## bcc molybdenum (110) junction containing 7.1 sulfur atoms per square nanometre at the interface, stack order bottom → top, close-packed rows ∥
r2SCAN meta-GGA results
remark: this method missed its lab check; an idealized interface; the parted faces rebuild
work of separation (at the weakest cut): 2.84 J/m²